{"compound": "underdense amorphous InGaZnO4 of density 5.53 g/cm³", "system": "Zn atom (bonded to 4 O; to 5 O without the defect; 2.18 Å from the defect) at an O vacancy (charge 0; the missing O was bonded to 1 In, 1 Ga and 2 Zn; nearest metals In at 1.9 Å, Zn at 2.0 Å, Zn at 2.2 Å, Ga at 2.3 Å and Zn at 3.6 Å)", "method": "r2SCAN", "remark": "not checked against measurements; a learned potential made the glass; with the core hole its sign may differ", "initial-state contribution to the Zn 1s binding energy shift from the average over Zn atoms in the defect-free film [eV]": -0.12, "initial-state Zn 1s core-level shift (CLS) from the same atom's binding energy in the pristine structure [eV]": 0.11}
{"compound": "Mo(110) with 0.9×10¹⁴ F/cm² on its terrace", "system": "etch step *MoOF + *F → MoOF2(g) (the Mo is an adatom, and takes F from the terrace), periodic surface cell, 1.12 nm² in area", "method": "RPBE//r²SCAN+rVV10", "remark": "not checked against measurements; the open-shell product is less sure", "Ea,overall (largest rise from any state to a later one, incl. desorption) [eV]": 3.40}